With PBEsol on r²SCAN+rVV10 geometries, we obtain for a free-standing ($\bar{1}$11) slab of monoclinic (P21/c) HfO$_2$ with 8 cation layers (uncapped, lattice free to relax in plane, pre-relaxation areas) (remark: not checked against measurements) a surface energy (mean of both faces) of 1.16 J/m², an energy relative to the bulk monoclinic (P21/c) phase of 196.3 meV per cation and a magnitude of the difference between its faces' vacuum levels of 0.00 eV.

Calculations on the crystal surface cut parallel to the (6 5 $\bar{1}$) plane of Nb in Im$\bar{3}$m, No. 229 (unreconstructed (110) vicinal) with r²SCAN+rVV10 on rescaled PBEsol geometries (remark: not checked against measurements) yield a surface energy of 2.59 J/m².

With PBEsol on r²SCAN+rVV10 geometries, we obtain for a free-standing (110) film of 6 cation layers cut from tetragonal (P42/nmc) ZrO2 (indexed on a 3.6 × 3.6 × 5.2 Å cell, with 2 × (O replaced by NH) on each face per 26 Å² cell) (remark: not checked against measurements; it may have no barrier to the lower form; only metastable) a surface energy (mean of both faces, relative to the crystal and free NH3 and H2O at 0 K) of 2.79 J/m², an energy relative to the bulk monoclinic (P21/c) phase and free NH3 and H2O at 0 K of 847.6 meV per cation and an energy change from the bare film (per O replaced by NH, taking up NH3 and giving off H2O, negative if favorable) of 0.800 eV.

Calculations on a free-standing (01-11) film of 6 cation layers cut from hexagonal (P-3m1) La2O3 (3.9 × 3.9 × 6.1 Å cell setting, bare surfaces, lateral lattice parameters relaxed, areas from the unrelaxed slab) with LDA on r²SCAN+rVV10 geometries (remark: not checked against measurements) yield a surface energy (mean of both faces) of 0.79 J/m², an energy relative to the bulk hexagonal (P-3m1) phase of 225.2 meV per cation and a magnitude of the difference between its faces' vacuum levels of 0.00 eV.